Simulation summary

Compound  System  Method  Remark  Result
amorphous HfO2 surface at a coverage of 6.7 OH per nm²  surface Hf atom (bonded to 6 O, and to F of the adsorbate; 3.3 Å below the adsorbate-free surface's top heavy atom) beside intact adsorbed CHF3, 0.84 nm⁻² coverage  r2SCAN ΔSCF on r2SCAN+rVV10 geometries  its lab check passed, but had no case like this; one small patch, and a learned potential made the glass; less sure for a transition metal in a compound  Hf 4f7/2 core-level shift with respect to the substrate line 0.30 eV; initial-state Hf 4f7/2 chemical shift referenced to the substrate signal 0.19 eV; ΔBE_final(Hf 4f7/2) vs. substrate peak 0.11 eV
dried amorphous SiO2, with strained, exposed Si and 1.4 free OH per nm²  Hf atom (in F2Hf; bonded to 2 F, and to 3 O of the surface) of reacted HfF4 (split into F2Hf (on O) and 2 × F (on Si)), coverage 0.69 per nm²  PBEsol ΔSCF on r2SCAN+rVV10 geometries  not checked against measurements; one small patch, and a learned potential made the glass; the surface is metastable, as it has a lower form; other products may be lower; less sure for a transition metal in a compound  XPS chemical shift of Hf 4f7/2 vs. Hf bonded to 4 F in HfF4(g) -2.09 eV